At the DFT (r2SCAN) level, tetragonal YBa2O3F in P4/nmm shows a mean atomic volume of 19 Å3/atom.
At the DFT (r2SCAN) level, the (10-12) surface of VB3 in P63/mmc shows an E_vac − EF of 5.0 eV.
At the r2SCAN+rVV10 level, rhombohedral LaNaSe2 in R-3m shows a mean atomic volume of 28 Å3/atom.
According to r2SCAN+rVV10, monoclinic Ba5Ge2N6 in C2/c has a magnetic moment of 0.0 Bohr magnetons per atom.
According to DFT (r2SCAN), langbeinite-type W3Mg2Rb2O12 has a density of 5.04 g/cm^3, a decomposition energy ΔEd (compound minus competing phases) of 12 meV atom⁻¹ and an E_coh per atom of 5.85 eV per atom.
At the r2SCAN+rVV10 level, monoclinic VHf4Cr6MnO32 in Cm shows a shear modulus G of 30 GPa and a Young's modulus E of 68 GPa.
At the the study of doping limits (r2SCAN, against HSE06's band edges) level, tetragonal BiYO4 in P4/nbm shows a p-type doping limit above the VBM of 1.22 eV and an n-type doping limit below the conduction band minimum of -0.26 eV.
According to hybrid DFT (HSE06), trigonal Cd2MgO3 in P-3m1 has a calculated Eg of 1.7 eV.